Simulation summary

LDA+U gives Nd2Ir3Pt [R-3m] a volume of 18.0 Å³ per atom.